Calculations on trigonal In6P3NSb2 in P3m1 with GGA-PBEsol (remark: without LO-TO splitting) yield a highest zone-center phonon frequency of 508 cm⁻¹.